Within r²SCAN, SrCa2MoO6 in R3 (NSP calculation) is found to have a ΔE_f of -2.86 eV/atom.